DFT results

Compound	Symmetry	Case	Theory	Density of states within about 0.2 eV of the Fermi energy [states/eV per atom]
Ti5PtZn2	I4/mmm	(100) surface, 5.7 Å film	HISS	0.777